First-principles data

Within HSEsol, brownmillerite GaScSr$_{2}$O$_{5}$ is found to have a total magnetic moment per atom of 0.0 μB per atom.
SrLaNiCu<sub>2</sub> (Cmcm) was studied in r²SCAN, where its total magnetic moment per atom equals 0.0 μB per atom.
Within HSE06, Sr2Zn3O5 (Immm) is found to have a total magnetic moment per atom of 0.0 μB per atom.
monoclinic Mo$_{4}$Au$_{2}$S$_{9}$ (P2$_{1}$) was studied in HSE06+D3, where its total magnetic moment per atom equals 0.0 μB per atom.
Within r²SCAN, Li<sub>2</sub>CuVO<sub>4</sub> (Pmn2<sub>1</sub>) is found to have a total magnetic moment per atom of 0.0 μB per atom.
cubic Be$_{6}$SiCl$_{4}$F$_{12}$ (I$\bar{4}$3m) was studied in r²SCAN, where its total magnetic moment per atom equals 0.0 μB per atom.
Al3MoO6 (P21/m) was studied in r²SCAN+U, where its total magnetic moment per atom equals 0.0 μB per atom.
Li2Ni4O5 (P63mc) was studied in r²SCAN+U+rVV10, where its total magnetic moment per atom equals 0.0 μB per atom.
Within r²SCAN+rVV10, Lu4SbAs3 (R-3m) is found to have a total magnetic moment per atom of 0.0 μB per atom.
triclinic Na$_{7}$EuGa$_{6}$AlGe$_{5}$O$_{24}$B$_{2}$H$_{8}$ (P1) was studied in r²SCAN (remark: the magnetic order is undecided), where its total magnetic moment per atom equals 0.1 μB per atom.
Within r²SCAN, monoclinic Pt$_{17}$Ge$_{9}$ (Cm) is found to have a total magnetic moment per atom of 0.0 μB per atom.
Within r²SCAN+rVV10, Al4Sb3As (P-43m) is found to have a total magnetic moment per atom of 0.0 μB per atom.
Within r²SCAN, orthorhombic Nb$_{2}$HfCa$_{2}$RbCsO$_{10}$ (Pmc2$_{1}$) is found to have a total magnetic moment per atom of 0.0 μB per atom.
monoclinic IrBa$_{2}$O$_{4}$ (C2) was studied in r²SCAN, where its total magnetic moment per atom equals 0.0 μB per atom.
monoclinic CdCu$_{2}$SiTeS$_{3}$ (Cm) was studied in HSE06, where its total magnetic moment per atom equals 0.0 μB per atom.
Li4AgAlAs2Se (Cccm) was studied in HSE06, where its total magnetic moment per atom equals 0.0 μB per atom.